Calculated properties

compound & space group & system & functional & remark & result \\
\hline
indium zinc oxide (amorphous, 1 In per 3 Zn) & - & O atom (neighbours Zn at 1.97 Å (which has 4 O), Zn at 2.00 Å (4 O), In at 2.08 Å (5 O), In at 2.37 Å (5 O); 2.54 Å from the defect) at an O vacancy holding two H (charge 0; as two H on metals; the missing O was bonded to 3 In and 1 Zn; nearest metals In at 2.1 Å, Zn at 2.1 Å, In at 2.2 Å, In at 2.6 Å and Zn at 2.9 Å) & r2SCAN meta-GGA & not checked against measurements; a learned potential made the glass; with the core hole its sign may differ & initial-state O 1s binding-energy shift (relative to its element's mean in the defect-free film) 0.08 eV; initial-state O 1s binding-energy shift (relative to the same atom without the defect) -0.38 eV \\
H₂SO₄-mediated Si–N bond cleavage in the Si(NH₂)₃-N(SiH₃)₂ cluster model of SiN_x in water & - & with 3 extra waters treated explicitly, 1 mol L⁻¹ preassembled etchant, via an associative path other than the lowest path identified & ωB97M-V/SMD//B3LYP-D4 & this method missed its lab check; ωB97M-V's Si-N barriers are far below those from measured etch rates & Gibbs energy barrier at 25 °C (largest rise from the reactants or any minimum reached first) 83.3 kJ/mol \\
gas-phase dissociative electron attachment e⁻ + SiH2(nPr) → SiH2 + nPr⁻ & - & - & PBE0-D3(BJ)//ωB97X-D3(BJ) & not checked against measurements & thermochemical threshold energy at 0 K 2.93 eV \\
substitutional Sn at the Mo site 5.0 Å below the Si-terminated (112) surface of tetragonal MoSi₂ & - & - & BEEF-vdW on rescaled rev-vdW-DF2 geometries & the same calculation in rev-vdW-DF2 missed its lab check on pure metals & substitution energy (Sn taken from solid α-Sn, Mo returned to solid Mo) 5.08 eV \\
(100) facet of δ-ZnCl₂ & - & reaction Zn(CH3CN)* + 2 Cl* → Zn vacancy + ZnCl2(CH3CN)(g) at a top Zn atom (originally bonded to 4 Cl), surface unit cell of 1.82 nm² & RPBE//r2SCAN+rVV10 & not checked against measurements & desorption energy of the etch product 0.74 eV \\
AlN(0001), with NH2 on three in four of the top Al atoms and NH3 on the rest, carrying the product of Mo(CO)6 → Mo(CO)5* + CO & - & reaction Mo(CO)5* + H2 → Mo(CO)5(H2) (which leaves the surface), 1.00 nm² surface unit cell & rev-vdW-DF2//r2SCAN+rVV10 & not checked against measurements; the polar slab has an unscreened field & activation barrier (from the adsorbed state) 0.89 eV; transition-state energy (relative to the separated reactants) 0.81 eV; reaction energy (from the separated reactants to the adsorbed products) 0.27 eV; reaction energy (from the separated reactants to the separated products) 0.64 eV; desorption energy of the gaseous product 0.38 eV \\
indium gallium oxide (amorphous, 3 In per 1 Ga) & - & Ga atom (bonded to 5 O at 1.89 to 2.18 Å), quenched sample no. 2, free of defects & r2SCAN with semicore states & such values missed their lab check; a learned potential made the glass & quadrupole coupling C_Q of ⁷¹Ga -7.2 MHz \\
gas-phase electron-impact dissociative ionization e + MoHF₃ → MoF₃⁺ + H + 2e & - & - & B2GP-PLYP-D3(BJ)//ωB97X-D3(BJ) & not checked against measurements & thermochemical threshold energy at 0 K 11.88 eV \\
[Ta(C₇H₅O₂)(OH)₄(H₂O)] dissolved in water & - & octahedral, singlet, ligand bound by 1 carboxyl O; ligand, in any protonation state: benzoate & ωB97M-V/SMD//B3LYP-D4 with 12 explicit outer waters & - & total intrinsic atomic orbital charge on the outer waters 0.13 e \\
gas-phase reaction BiH2(NMe2) → BiH2 + NMe2 & - & - & a collision-limit estimate on ωB97M-V//PBE0-D3(BJ) & not checked against measurements & log10 of an upper bound on the high-pressure rate constant in s⁻¹ (200 °C) 0.9; log10 of an upper bound on the high-pressure rate constant in s⁻¹ (300 °C) 3.9; log10 of an upper bound on the high-pressure rate constant in s⁻¹ (400 °C) 5.9 \\
2H-MoS2 & P63/mmc & Bi on Mo's site & DD-RSH-CAM & spin-orbit coupling matters here, and is left out; a charge may not be stable; this method missed its lab check & transition level above valence band (-1/-2) 1.21 eV; transition level below conduction band (-1/-2) 0.25 eV \\
gaseous SrH2⁺ & - & doublet, rearranged, cation of: strontium dihydride & ωB97X-D3(BJ) & - & shortest Sr-H distance 3.022 Å; H-Sr-H angle 14 degrees \\
Ni(dmap)2 adsorbed on Si-terminated NiSi2(111) & - & dmap: 1-dimethylamino-2-propoxide & rev-vdW-DF2 & - & shortest bond from adsorbate O to surface Si 1.82 Å; C-C bond length within the adsorbate 1.52 Å; longest Ni-O bond length within the adsorbate 2.01 Å; longest C-O bond length within the adsorbate 1.47 Å; longest Ni-N bond length within the adsorbate 1.97 Å; longest C-N bond length within the adsorbate 1.50 Å \\
electron-induced dipolar dissociation of gaseous ZrH₂Cl₂ into H⁻ and ZrHCl₂⁺ & - & - & PBE0-D3(BJ)//ωB97X-D3(BJ) & not checked against measurements & thermochemical threshold energy at 0 K 9.90 eV \\
Ge-I & - & Vac_{Ge}-Bi_{Ge}, total magnetization (μB): 1 for q = 0, 2 for q = -1 & HISS & the spin is unsure; such values missed their lab check & emission width at 0 K (electron capture at charge 0) 0.09 eV; emission width at 0 K (hole capture at charge -1) 0.07 eV \\
CaBe2Ge2-type LaIr₂Si₂ & - & at the r2SCAN equilibrium geometry & LAK & - & ballistic conductance per area (across the (001) plane) 0.229 ×10¹⁵ S/m²; ballistic conductance per area (across the (100) plane) 0.568 ×10¹⁵ S/m²; ballistic conductance per area (across the (110) plane) 0.566 ×10¹⁵ S/m²; ballistic conductance per area (across the (101) plane) 0.549 ×10¹⁵ S/m²; ballistic conductance per area (across the (111) plane) 0.553 ×10¹⁵ S/m² \\
bare (111)-oriented copper surface & - & C atom (bonded to H and 2 C; one of 4 alike) of intact adsorbed benzotriazole, surface coverage 1.14 nm⁻² & PBEsol ΔSCF on r2SCAN+rVV10 geometries & not checked against measurements & core-level C 1s binding-energy shift (relative to C bonded to H and 2 C in gaseous benzotriazole, 1.38 and 1.40 Å from its heavy neighbours, after adding the adsorbate-free surface's work function) -1.17 eV \\
amorphous 1:1:2 indium-gallium-zinc oxide & - & Ga atom (bonded to 4 O; 2.62 Å from the defect) at interstitial H (charge -1; as a hydroxyl; nearest metals Ga at 2.3 Å, Zn at 2.4 Å, Zn at 2.5 Å, Ga at 2.6 Å and In at 2.8 Å) & LAK on r2SCAN geometries & such values missed their lab check; a learned potential made the glass; metals trap two of the electrons, and in HSE06 such forms are almost never as stable as charge +1; includes a lasting rearrangement of the glass; the sign means little, as η is near 1 & quadrupole coupling C_Q of ⁷¹Ga 11.6 MHz \\
amorphous HfO₂ surface bearing 6.7 OH groups per nm² & - & reaction O-H* + Ru(tmm)(CO)3 → O-Ru(CO)3(tmm·H)* (Ru(tmm)(CO)3 = tricarbonyl(trimethylenemethane)ruthenium) at a full inhibitor layer of aniline (bound by aniline + OH* → C6H6N* + H2O; 4.2 per nm²), less one molecule per cell,, 1.19 nm² surface unit cell & optB88-vdW//r2SCAN+rVV10 & not checked against measurements; one patch of a glass that a learned potential made & transition-state energy (relative to the separated reactants) 2.32 eV; activation barrier (from the adsorbed state) 3.02 eV; shift of the transition-state energy by the inhibitor (inhibited less uninhibited surface, each at its best site) 2.06 eV; reaction energy (from the separated reactants to the adsorbed products) 1.02 eV \\
amorphous In-Ga-Zn oxide (In:Ga:Zn = 2:2:1) & - & O atom (bonded to 3 Ga at 1.88 to 1.91 Å), defect-free, quenched sample 1 & r2SCAN with semicore states & such values missed their lab check; a learned potential made the glass & quadrupole coupling C_Q of ¹⁷O 5.80 MHz \\
isolated neutral Ir–Hg diatomic system & - & lowest electronic state found, relative to the separated-atom limit & scalar-relativistic Hartree-Fock & not checked against measurements & interaction energy (0.45 Å apart) 8075.9 eV; interaction energy (0.5 Å apart) 5594.9 eV; interaction energy (0.6 Å apart) 2893.9 eV; interaction energy (0.7 Å apart) 1615.6 eV; interaction energy (0.8 Å apart) 941.6 eV; interaction energy (0.9 Å apart) 567.0 eV \\
H-terminated Si(100)-(2×1), one H per dimer atom & - & etch step (*Si)SiCl3 + Cl(g) → *Si• + SiCl4(g) (Cl• breaking the last Si-Si back bond; once the site has reacted with 2 HCl), surface unit cell of 1.18 nm² & r2SCAN+rVV10 & this method missed its lab check on barriers; a barrierless path may exist; its electronic state is in doubt; semilocal DFT tends to lower or remove radicals' barriers; the saddle covers only a later part of the step; without the halogen atom's spin-orbit coupling & transition-state energy (relative to the separated reactants) -1.02 eV \\
HF-mediated hydrolytic cleavage of the Si–F bond of SiH₃-F in water & - & 1 M etchant, 3 more waters treated explicitly, associative channel, distinct from the lowest-lying path found & DLPNO-CCSD(T)/CBS//B3LYP-D4 plus ωB97M-V/SMD solvation & this method missed its lab check & Gibbs energy barrier at 25 °C (largest rise from the reactants or any minimum reached first) 78.6 kJ/mol \\
InSb & F-43m & intrinsic-type stacking fault on the (111) plane, εxx = εyy = +2% with x and y in the plane, one per 52 Å in a periodic cell & TASK on r2SCAN geometries & not checked against measurements & computed band gap without the fault 0.222 eV \\
acetylacetone (enol) adsorbed on bare monoclinic ZrO2(-111) & - & coverage 0.75 per nm², reacted: split into C5H7O2 (on Zr) and H (on O), 1 O-H bond opened & RPBE-D3//r2SCAN+rVV10 & other products may be lower & reactive adsorption energy from the gas (negative if exothermic) -2.06 eV \\
the reaction AlH(CH3)2* → Al(CH3)2* + H* on Al-terminated θ-CuAl2(001) precovered with 21.9 Cu per nm² & - & 1.46 nm² cell & optB88-vdW//rev-vdW-DF2 & the same calculation in rev-vdW-DF2 missed its lab check on clean surfaces' barriers; the surface itself rearranges; the layer rearranges into a lower form than its reference; it may split as it lands; the layer has a lower arrangement that the search missed; the barrier may be too high, as the path starts above the reactants' lowest state; counts from the reactant's rearranged layer; the layer is metastable; the top lies below the separated reactants or products & activation barrier from the adsorbed reactant 0.52 eV \\
gas-phase TaI₅ fragmenting into TaI₄ and atomic iodine & - & - & B2GP-PLYP-D3(BJ)//ωB97X-D3(BJ) & not checked against measurements & bond dissociation energy at 0 K 2.26 eV \\
α-cristobalite SiO₂(101) with 4.9 NH₂/nm² & - & reaction N-H* + Hf(NEtMe)4 → N-Hf(NEtMe)3* + HNEtMe (first ligand exchange), surface cell area 1.63 nm² & r2SCAN+rVV10 & the surface is metastable, as it has a lower form & Bader charge of the reacting H atom at the transition state 0.46 e; Bader charge of the reacting Hf atom at the transition state 2.46 e \\
silicon (001)-2x1 passivated with hydrogen except at the sites involved & - & reaction SnH3* + H* → SnH2* + H2(g) (elimination from an adsorbed fragment; the group's H leaves with the other site's H) at the two atoms of one dimer (Ge-SnH3 and Ge-H), 2.36 nm² surface cell & r2SCAN+rVV10 & the path's product lies well above the lowest & zero-point correction to the reaction energy (to the separated products) -0.14 eV \\
gas-phase DEA pathway from ZrCl₂(NH₂)₂ to the fragment anion NH₂⁻ and its neutral counterpart ZrCl₂(NH₂) & - & - & PBE0-D3(BJ)//ωB97X-D3(BJ) & not checked against measurements & thermochemical threshold energy at 0 K 3.59 eV \\
gaseous WPhCl4 & - & name: tetrachloro(phenyl)tungsten & ωB97M-V//ωB97X-D3(BJ) & not checked against measurements & adiabatic electron affinity 3.21 eV \\
4H-SiC & P63mc & interstitial C next to interstitial H, in its lowest form at each charge & r2SCAN meta-GGA & not checked against measurements & lowest principal value of the elastic dipole (positive if it expands the crystal) (charge 0) 12.7 eV; middle principal value of the elastic dipole (positive if it expands the crystal) (charge 0) 14.4 eV; highest principal value of the elastic dipole (positive if it expands the crystal) (charge 0) 35.3 eV \\